Q: What does r2SCAN+rVV10 give for KSb2Se4 [P-1]?
A: The second-order elastic constant C11 is 28.6 GPa, the second-order elastic constant C12 is 14.3 GPa, the second-order elastic constant C13 is 18.2 GPa, the second-order elastic constant C22 is 53.8 GPa, the second-order elastic constant C23 is 18.5 GPa and the second-order elastic constant C33 is 37.3 GPa.

Task: estimate the r2SCAN+rVV10 result for SnSbSe3 [No. 11].
Answer: second-order elastic constant C11 69.3 GPa, second-order elastic constant C12 32.0 GPa, second-order elastic constant C13 23.8 GPa, second-order elastic constant C22 66.7 GPa, second-order elastic constant C23 27.3 GPa and second-order elastic constant C33 44.3 GPa

Task: estimate the DFT (r2SCAN) result for La2Mg6Ga3 [No. 189].
Answer: second-order elastic constant C11 77.8 GPa, second-order elastic constant C12 36.5 GPa, second-order elastic constant C13 28.5 GPa, second-order elastic constant C33 92.3 GPa and second-order elastic constant C44 25.7 GPa

Q: What does DFT (r2SCAN) give for Tutton salt Rb2Mg(SeO4)2·6H2O?
A: The second-order elastic constant C11 is 35.1 GPa, the second-order elastic constant C12 is 18.1 GPa, the second-order elastic constant C13 is 21.8 GPa, the second-order elastic constant C22 is 41.4 GPa, the second-order elastic constant C23 is 14.2 GPa and the second-order elastic constant C33 is 43.2 GPa.